According to HISS, interstitial oxygen near the interface of a HfO$_2$/SiO$_2$ stack on Si$_{0.5}$Ge$_{0.5}$(001) strained to the Si lattice (depth 0.1 Å into a-SiO$_2$ above interface 1, the upper Si$_{0.5}$Ge$_{0.5}$(001) face, Si coordination 2 at charge 0 and 2 at charge -2) (remark: one site in one model; shallow levels aren't counted; the defect moves or rebonds away from this site) has a stable charge across the gap of Si0.5Ge0.5 of 0.00 e.